Calculated properties

compound & case & method & remark & tellurium-125 principal hyperfine constant smallest in magnitude [MHz] & second-largest-magnitude principal hyperfine constant of ¹²⁵Te [MHz] & tellurium-125 hyperfine principal value, largest by magnitude [MHz] \\
\hline
GaAs & vacancy–tellurium defect pair (V_Ga–Te_As), charge -1, spin 1/2, about Cs symmetry, nucleus: Te with 3 Ga at 2.63 to 2.65 Å, part of the defect, 3.71 Å from the atom with the most spin & DFT-HSE06 & sensitive to the k-mesh; rough, as it's sensitive to the k-mesh; the isotropic part lacks core polarization; in a test radical the isotropic part was over 25% off the all-electron value & 6.88 & 7.84 & -20.3 \\